Calculated properties

## Cs₂ThBr₅I (I4mm, #107), +1.6% [100] uniaxial strain, lateral dimensions fixed
HSE06 results
mean distance to the nearest neighbour: 3.142 Å
shortest distance from Cs to its first shell of neighbours: 4.105 Å
longest distance from Cs to its first shell of neighbours: 4.196 Å

## V₃S₅Se (P3m1, #156)
r2SCAN+D3(BJ) results
volume: 17.8 Å³/atom